crystal  space group  case  method  remark  result
In-Ga-O in the amorphous phase (In:Ga at. ratio 1:1)  -  O atom (neighbours Ga at 1.97 Å (which has 5 O), In at 2.13 Å (6 O), In at 2.19 Å (6 O); 2.42 Å from the defect) at interstitial H (charge -1; as H on metal; nearest metals Ga at 1.6 Å, Ga at 2.0 Å, Ga at 2.8 Å, In at 3.2 Å and In at 3.2 Å)  LAK ΔSCF on r²SCAN geometries  not checked against measurements; a learned potential made the glass; usually not the lowest form at this charge; without the cell's charged background, about 0.2 eV higher per unit of positive charge  ΔBE(O 1s) relative to the O mean in the defect-free film -0.40 eV
amorphous InGaZnO_x (In/Ga/Zn molar ratio 1/3/2)  -  O atom (neighbours Ga at 1.88 Å (which has 5 O), Ga at 2.01 Å (5 O), Ga at 2.03 Å (5 O), Zn at 2.18 Å (5 O)), quenched sample no. 7, free of defects  HSE06 ΔSCF on r²SCAN geometries  not checked against measurements; a learned potential made the glass  ΔBE(O 1s) relative to the O mean in the defect-free film -0.13 eV
In-Zn-O in the amorphous phase (In:Zn at. ratio 1:3)  -  O atom (neighbours Zn at 1.95 Å (which has 4 O), Zn at 1.97 Å (4 O), In at 2.17 Å (6 O), In at 2.19 Å (5 O); 2.5 Å from the defect) at interstitial H (charge -1; as H on metal; nearest metals Zn at 1.8 Å, Zn at 1.9 Å, In at 2.1 Å, Zn at 2.9 Å and Zn at 3.0 Å)  HSE06 ΔSCF on r²SCAN geometries  not checked against measurements; a learned potential made the glass; usually not the lowest form at this charge; without the cell's charged background, about 0.2 eV higher per unit of positive charge  ΔBE(O 1s) relative to the O mean in the defect-free film -0.40 eV
amorphous HfO2 on amorphous SiO2  -  O atom (bonded to 2 Si at 1.63 Å with an angle of 130°; 0.1 Å into the amorphous HfO2 from the interface) in a stack  PBEsol ΔSCF on HSE06 geometries  atoms' shifts narrowly missed their lab check; one small model of the interface  O 1s CLS vs. mean BE inside a-HfO2 1.34 eV; initial-state contribution to the O 1s core-level shift relative to the mean line inside the amorphous HfO2 0.10 eV; final-state contribution to the O 1s core-level shift relative to the mean line inside the amorphous HfO2 1.24 eV
beta-Si3N4  -  Ge_Si–O_N complex, charge -1, on the N site with 3 Si at 1.73 Å, atom: O with 2 Si at 1.63 to 1.64 Å, part of the defect  HSE06 ΔSCF on r²SCAN geometries  such values missed their lab check  O 1s BE shift referenced to the oxygen-on-nitrogen defect with charge +1 -2.97 eV
fluorinated m-HfO2(-111) slab with 18.3 F atoms per nm² of surface  -  O atom (bonded to Ru, and to Hf of the surface) of intact adsorbed RuO4, adsorbate coverage of 0.76 per nm²  r²SCAN ΔSCF on r²SCAN+rVV10 geometries  not checked against measurements; the surface is metastable, as it has a lower form; a bond of the surface opens; less sure, as electrons probably drifted into a level that the hole pulls down  O 1s core-level shift with respect to Ru-bound O in gaseous RuO4 -0.22 eV; final-state relaxation contribution to the O 1s chemical shift from oxygen bonded to ruthenium in the free RuO4 molecule -1.23 eV
model 4 of the SiO2/Si(001) interface  -  O atom (bonded to 2 Si at 1.61 to 1.63 Å with an angle of 139°; 6.5 Å into the amorphous SiO2 from the interface) in a stack  r²SCAN ΔSCF on HSE06 geometries  atoms' shifts narrowly missed their lab check; one small model of the interface  O 1s CLS vs. mean BE inside a-SiO2 0.03 eV
monoclinic ZrO2  P21/c  Ta on Zr's site, charge +1, atom: O with 1 Ta at 1.94 Å and 2 Zr at 2.15 to 2.23 Å, 1.9 Å from the defect  HSE06 ΔSCF on r²SCAN geometries  such values missed their lab check  oxygen 1s core-electron binding energy minus its value at the same site in the defect-free lattice 0.66 eV; O 1s core-level binding energy shift relative to the average over O sites in the perfect crystal 0.41 eV
a-InGaZnO4 obtained at a quenching rate of 270 K ps⁻¹  -  O atom (of a hydroxyl; neighbours Zn at 2.00 Å (which has 4 O), In at 2.16 Å (5 O), In at 2.60 Å (6 O); H at 0.977 Å; 0.98 Å from the defect) at interstitial H (charge +1; as a hydroxyl; nearest metals Zn at 2.3 Å, In at 2.5 Å, Zn at 2.8 Å, In at 2.9 Å and Zn at 3.1 Å)  HSE06 ΔSCF on r²SCAN geometries  a learned potential made the glass; without the cell's charged background, about 0.2 eV higher per unit of positive charge  ΔBE(O 1s) relative to the O mean in the defect-free film 1.58 eV
a-HfO2 and a-SiO2 between two TiN(001) electrodes (+1.7 O/nm²)  -  O atom (bonded to 3 Hf at 2.07 to 2.19 Å; 4.3 Å into the amorphous HfO2 from the electrode's outer plane) in a stack  LAK ΔSCF on r²SCAN geometries  atoms' shifts narrowly missed their lab check; one small model of the interface; the shift's zero is unsure by a few tenths of an eV  ΔBE(O 1s) vs. the mean in amorphous HfO2 at 3–5.5 Å from the metal 0.08 eV
bare W(110) slab  -  O atom (in CO; bonded to C, and to W of the surface) of the adsorbed product of the step CoCp(CO)2 → Co(C5H5)(CO)* + CO*, adsorbate coverage of 0.88 per nm²  RPBE ΔSCF on r²SCAN+rVV10 geometries  not checked against measurements; the product may have lower forms  core-level O 1s binding-energy shift (relative to O bonded to C in gaseous CoCp(CO)2, after adding the adsorbate-free surface's work function) -3.18 eV
CoSi2(111) (bare, Si-Co-Si termination)  -  O atom (bonded to C; one of 5 alike) of intact adsorbed Mo(CO)6, adsorbate coverage of 0.91 per nm²  r²SCAN ΔSCF on r²SCAN+rVV10 geometries  not checked against measurements; at best metastable, as a reacted form is lower  O 1s XPS chemical shift (work function of the adsorbate-free surface added) from O bound to C in gas-phase molybdenum hexacarbonyl -1.19 eV; initial-state part of the O 1s shift (relative to O bonded to C in gaseous hexacarbonylmolybdenum, after adding the adsorbate-free surface's work function) 0.72 eV; final-state (screening) part of the O 1s shift (relative to O bonded to C in gaseous hexacarbonylmolybdenum, after adding the adsorbate-free surface's work function) -1.91 eV
C-type Sc2O3  -  H_i center, charge +1, atom: O with 1 H at 1.00 Å, 4 Sc at 2.20 to 2.43 Å and 1 O at 2.56 Å, 1.0 Å from the defect  HSE06 ΔSCF on r²SCAN geometries  such values missed their lab check  O 1s core-electron binding energy shift (ΔCEBE) relative to the pristine lattice 2.45 eV
amorphous SiO2 on β-Ga2O3(-201)  -  O atom (bonded to 1 Si at 1.64 Å and 2 Ga at 2.04 to 2.08 Å; 1.3 Å into the β-Ga2O3 from the interface) in a stack  r²SCAN ΔSCF on HSE06 geometries  atoms' shifts narrowly missed their lab check; one small model of the interface  O 1s core-level shift relative to the mean binding energy inside the β-Ga2O3 0.74 eV
amorphous In-Ga-Zn oxide (In:Ga:Zn = 4:2:3)  -  O atom (of a hydroxyl; neighbours Zn at 1.98 Å (which has 5 O), In at 2.23 Å (5 O), In at 2.38 Å (6 O); H at 0.973 Å; 0.97 Å from the defect) at interstitial H (charge -1; as a hydroxyl; nearest metals Zn at 2.4 Å, In at 2.6 Å, In at 2.6 Å, In at 3.0 Å and In at 3.0 Å)  LAK ΔSCF on r²SCAN geometries  a learned potential made the glass; it may ionize in a larger cell; metals trap two of the electrons, and in HSE06 such forms are almost never as stable as charge +1; includes a lasting rearrangement of the glass; without the cell's charged background, about 0.2 eV higher per unit of positive charge  ΔBE(O 1s) relative to the O mean in the defect-free film 1.37 eV
amorphous InGaZnO_x (In/Ga/Zn molar ratio 1/2/1)  -  O atom (of a hydroxyl; neighbours Ga at 1.92 Å (which has 4 O), Ga at 1.99 Å (5 O); H at 0.981 Å; 0.98 Å from the defect) at interstitial H (charge +1; as a hydroxyl; nearest metals Ga at 2.4 Å, Ga at 2.4 Å, Ga at 2.7 Å, Ga at 2.8 Å and Ga at 3.2 Å)  HSE06 ΔSCF on r²SCAN geometries  a learned potential made the glass; includes a lasting rearrangement of the glass; without the cell's charged background, about 0.2 eV higher per unit of positive charge  ΔBE(O 1s) relative to the O mean in the defect-free film 1.35 eV
amorphous In-Ga-Zn oxide (In:Ga:Zn = 1:4:1)  -  O atom (of a hydroxyl; neighbours Ga at 1.86 Å (which has 4 O), Ga at 1.96 Å (5 O); H at 0.989 Å; 0.99 Å from the defect) at interstitial H (charge -1; as a hydroxyl; nearest metals Ga at 2.4 Å, Ga at 2.4 Å, Ga at 2.4 Å, Ga at 2.5 Å and Ga at 2.8 Å)  LAK ΔSCF on r²SCAN geometries  a learned potential made the glass; it may ionize in a larger cell; metals trap two of the electrons, and in HSE06 such forms are almost never as stable as charge +1; without the cell's charged background, about 0.2 eV higher per unit of positive charge  ΔBE(O 1s) relative to the O mean in the defect-free film 1.43 eV
SiO2 on polar 4H-SiC surfaces  -  O atom (bonded to 1 Si at 1.53 Å; 0.0 Å from the defect's centre; 3.4 Å into the amorphous SiO2 from the interface at the Si face (0001) of 4H-SiC) at an O dangling bond (backed by one Si) (charge -1; 3.4 Å into the amorphous SiO2 from the interface at the Si face (0001) of 4H-SiC) in a stack  PBEsol ΔSCF on HSE06 geometries  atoms' shifts narrowly missed their lab check; one small model of the interface  O 1s core-electron binding energy shift (ΔCEBE), zeroed at the interior average of the amorphous SiO2 film without the defect -5.03 eV; initial-state contribution to the O 1s core-level shift relative to the mean line position inside defect-free amorphous SiO2 -4.37 eV; final-state relaxation component of the oxygen 1s photoemission shift from the average line inside the amorphous SiO2 before the defect is introduced -0.66 eV
Ru(0001) surface with a monolayer of hydrogen adsorbed at fcc hollow sites  -  O atom (in C2H5O; bonded to C, and to 3 Ru of the surface) of reacted MeCHO (turned into C2H5O (with H from the slab, on Ru)), adsorbate coverage of 0.99 per nm²  PBEsol ΔSCF on r²SCAN+rVV10 geometries  not checked against measurements; other products may be lower  core-level O 1s binding-energy shift (relative to O bonded to C in gaseous MeCHO, after adding the adsorbate-free surface's work function) -1.97 eV
In-Zn-O in the amorphous phase (In:Zn at. ratio 2:1)  -  O atom (of a hydroxyl; neighbours In at 2.14 Å (which has 6 O), In at 2.17 Å (6 O); H at 0.976 Å; 0.98 Å from the defect) at interstitial H (charge -1; as a hydroxyl; nearest metals In at 2.5 Å, In at 2.8 Å, In at 2.8 Å, In at 3.1 Å and In at 3.4 Å)  LAK ΔSCF on r²SCAN geometries  a learned potential made the glass; metals trap two of the electrons, and in HSE06 such forms are almost never as stable as charge +1; includes a lasting rearrangement of the glass; without the cell's charged background, about 0.2 eV higher per unit of positive charge  ΔBE(O 1s) relative to the O mean in the defect-free film 0.85 eV
RuAl(110) (clean surface)  -  O atom (bonded to H, and to Al and 2 Ru of the surface) of intact adsorbed OH, adsorbate coverage of 1.00 per nm²  r²SCAN ΔSCF on r²SCAN+rVV10 geometries  not checked against measurements  oxygen 1s core-electron binding energy shift (ΔCEBE) from O bonded to 2 H in gaseous H2O, after addition of the work function of the surface without adsorbate -2.98 eV; initial-state (IS) shift of the O 1s core-electron binding energy from that of O attached to 2 H in gaseous H2O, corrected by adding the adsorbate-free surface's work function 1.79 eV; core-hole relaxation component of the oxygen 1s binding energy shift relative to O bonded to 2 H in an isolated H2O molecule, vacuum-aligned by adding the work function of the adsorbate-free slab -4.77 eV
β-Ga2O3  #12  Mo_Ga center, charge +3, on the Ga site with 4 O at 1.84 to 1.87 Å, atom: O with 1 Mo at 1.76 Å and 1 Ga at 2.19 Å, 1.8 Å from the defect  HSE06 ΔSCF on r²SCAN geometries  such values missed their lab check  oxygen 1s core-electron binding energy minus its value at the same site in the defect-free lattice 2.23 eV; O 1s core-level binding energy shift relative to the average over O sites in the perfect crystal 2.33 eV
amorphous In-Ga-Zn oxide (In:Ga:Zn = 2:1:2)  -  O atom (neighbours Ga at 1.97 Å (which has 3 O), Zn at 2.01 Å (4 O), In at 2.15 Å (4 O), In at 2.32 Å (6 O); 2.5 Å from the defect) at an O vacancy (charge 0; the missing O was bonded to 1 In, 1 Ga and 1 Zn; nearest metals Ga at 1.5 Å, Zn at 1.6 Å, In at 2.2 Å, Zn at 3.3 Å and Zn at 3.4 Å)  LAK ΔSCF on r²SCAN geometries  not checked against measurements; a learned potential made the glass  ΔBE(O 1s) relative to the O mean in the defect-free film 0.11 eV
dehydrated a-SiO2 surface carrying free OH groups (1.4 per nm²) alongside strained, exposed Si atoms  -  O atom (in C5H9O2; bonded to C, and to Si of the surface) of reacted tBuCOOH (split into C5H9O2 (on Si) and H (on O)), adsorbate coverage of 0.69 per nm²  HSE06 ΔSCF on r²SCAN+rVV10 geometries  not checked against measurements; one small patch, and a learned potential made the glass; the surface is metastable, as it has a lower form; other products may be lower  core-level O 1s binding-energy shift (relative to O bonded to C in gaseous tBuCOOH) 1.20 eV